We ran PBEsol on Hf2ZrCN2 (space group No. 6) and found that its density of states within about 0.4 eV of the Fermi energy is 0.264 states/eV per atom and its Hf3CN2–Zr3CN2 mixing energy (P21/m endmembers as reference) is -0.033 meV atom⁻¹.
When Mg3Bi (space group No. 221) is calculated with PBEsol, the density of states within about 0.4 eV of the Fermi energy is 0.384 states/eV per atom.
When a neutral Bi interstitial in bismuth(III) telluride (space group No. 166) (35-atom supercell at -2.25% equibiaxial strain parallel to (0001), Bi-rich growth conditions) is calculated with LAK (remark: doubtful: it includes the strain energy of another functional's geometry), the defect formation energy is 4.98 eV.
We ran PBE on a PdNiGeSi(100) slab (space group No. 31) (6.8 Å thin film) and found that its γ_surf is 1.30 J m-2.